Relaxed structures from a DFT study of the aqueous half-reaction [VOF2(H2O)3] + H⁺ + e⁻ ⇌ [VF2(OH)(H2O)3]

They can include metastable forms and fragments. Learned potentials proposed many of the starting structures.

A dissolved species (2 F, 7 H, 4 O and 1 V atoms, triplet), relaxed in B3LYP-D4 in a continuum of water:
14
pbc="F F F"
V 0.299 -0.165 -0.176
F 1.38 0.972 0.882
F -1.277 -0.937 -0.885
O 0.034 -1.375 1.557
O 1.585 -1.316 -0.888
O -1.215 1.329 0.482
O 0.587 1.085 -1.886
H 0.272 -0.949 2.398
H -0.859 -1.735 1.687
H 1.79 -2.095 -0.348
H -1.013 1.776 1.32
H -2.115 0.978 0.577
H 0.59 0.627 -2.743
H -0.058 1.805 -1.979

A dissolved species (2 F, 5 H, 3 O and 1 V atoms, triplet), relaxed in B3LYP-D4 in a continuum of water:
11
pbc="F F F"
V -0.125 0.282 0.02
F 0.859 1.654 -0.734
F -1.921 0.364 0.446
O -0.682 -0.302 -1.948
O 0.335 1.051 1.948
O 0.749 -1.303 0.371
H -0.04 0.567 2.703
H 0.043 -0.425 -2.582
H 0.739 -1.954 -0.35
H 1.278 1.162 2.152
H -1.235 -1.097 -2.025

A dissolved species (2 F, 7 H, 4 O and 1 V atoms, triplet), relaxed in B3LYP-D4 in a continuum of water:
14
pbc="F F F"
V -0.126 -0.286 0.294
F 1.72 -0.686 0.184
F -1.8 0.478 -0.143
O 0.353 1.463 1.413
O -0.58 -1.229 1.84
O 0.389 0.749 -1.619
O -0.597 -2.021 -0.861
H 1.311 1.046 -1.68
H 1.273 1.765 1.346
H -0.483 -0.726 2.664
H 0.158 -2.435 -1.312
H -0.154 1.533 -1.804
H -0.195 2.244 1.228
H -1.27 -1.894 -1.55

A dissolved species (2 F, 7 H, 4 O and 1 V atoms, triplet), relaxed in B3LYP-D4 in a continuum of water:
14
pbc="F F F"
V -0.45 -0.107 0.328
F -0.788 -1.905 -0.231
F -1.901 0.016 1.497
O 0.786 -0.93 1.863
O -1.693 0.669 -1.218
O 0.41 1.542 0.658
O 1.071 -0.359 -1.229
H 1.037 -1.86 1.736
H 1.616 -0.455 2.037
H -2.3 1.38 -0.953
H -1.228 1.003 -2.003
H 0.251 2.24 0.004
H 1.93 0.059 -1.06
H 1.258 -1.291 -1.428

A dissolved species with 12 outer waters (2 F, 31 H, 16 O and 1 V atoms, triplet), relaxed in B3LYP-D4 in a continuum of water:
50
pbc="F F F"
V 0.075 0.003 0.188
F 1.983 -0.255 0.256
F -1.744 0.593 -0.101
O 0.206 1.452 1.733
O -0.333 -1.361 1.433
O 0.618 1.525 -1.251
O -0.12 -1.328 -1.404
H 1.042 1.168 -2.085
H 1.152 1.585 1.997
H -0.55 -1.032 2.325
H 0.488 -2.11 -1.426
H -0.136 2.097 -1.522
H -0.109 2.362 1.464
H -1.038 -1.693 -1.539
O -2.74 -2.606 1.037
H -3.287 -1.851 1.336
H -1.822 -2.256 1.162
O 1.901 0.535 -3.373
H 2.414 -0.187 -2.924
H 1.3 0.079 -3.981
O 1.212 -3.556 1.329
H 0.616 -2.761 1.416
H 0.691 -4.303 1.662
O -0.414 3.947 0.918
H 0.495 4.065 0.569
H -0.955 3.775 0.118
O -2.614 -2.297 -1.656
H -2.755 -2.488 -0.69
H -2.649 -3.16 -2.096
O -3.543 0.006 1.797
H -2.964 0.313 1.061
H -4.336 0.561 1.762
O -1.735 2.934 -1.337
H -2.038 2.087 -0.941
H -2.365 3.158 -2.038
O -1.449 0.242 3.688
H -0.863 0.81 3.147
H -2.268 0.184 3.15
O 3.27 -1.28 -1.854
H 2.908 -0.862 -1.039
H 2.814 -2.147 -1.857
O 2.933 1.697 1.902
H 2.879 2.438 1.259
H 2.86 0.904 1.332
O 2.19 3.525 -0.089
H 1.749 2.812 -0.605
H 2.725 4.022 -0.726
O 1.566 -3.457 -1.344
H 1.27 -4.264 -1.791
H 1.469 -3.624 -0.368
